Crystal; Symmetry; Case; Theory; Total magnetic moment per atom [μ_B/atom]
intermetallic Mn3NiCu2Al6; P2/m; at 3 gigapascals; DFT-PBE; 0.50
SrCaRuTaO6; F-43m; -; DFT-r2SCAN; 0.10